MoSnS2Se2, nanosheet
functional: DFT-r2SCAN
remark: doubtful
electron work function: 5.68 eV

VPBr, nanosheet
functional: DFT-PBEsol
remark: doubtful
electron work function: 4.12 eV

TaMoO4, nanosheet
functional: LDA+U
electron work function: 7.70 eV

VWSe4, nanosheet, biaxial in-plane strain ε = +1%
functional: DFT (LDA)
electron work function: 5.61 eV

MoReS4, nanosheet, biaxial in-plane strain ε = +1.5%
functional: DFT-r2SCAN
electron work function: 4.58 eV

HfMoS4, nanosheet
functional: DFT (LDA)
electron work function: 6.37 eV

TiVO4, nanosheet, biaxial in-plane strain ε = -0.8%
functional: DFT-PBE
electron work function: 6.39 eV

MoReS3Se, nanosheet
functional: DFT-PBE
remark: doubtful
electron work function: 4.17 eV

VSnS4, nanosheet
functional: DFT (LDA)
electron work function: 5.94 eV

LuNbSe4, sheet, +0.75% uniaxial strain in its plane, at right angles to a shortest lattice vector
functional: DFT-PBEsol
electron work function: 5.69 eV

SnTe2, nanosheet
functional: MS2
electron work function: 5.19 eV

NbMoSe2Te2, nanosheet
functional: DFT-PBE
remark: doubtful
electron work function: 5.10 eV

VSnSe4, nanosheet, biaxial in-plane strain ε = +0.75%
functional: PW91
electron work function: 5.72 eV

HgSiCSe, sheet, +1.5% biaxial strain in its plane
functional: DFT-PBE
remark: doubtful
electron work function: 4.16 eV

C, nanosheet, in-plane uniaxial ε = +2%, ⊥ shortest lattice translation, other dimensions kept constant
functional: DFT-HSE06
remark: doubtful
electron work function: 4.36 eV

YZrCl2, nanosheet
functional: DFT-r2SCAN
remark: doubtful
electron work function: 4.93 eV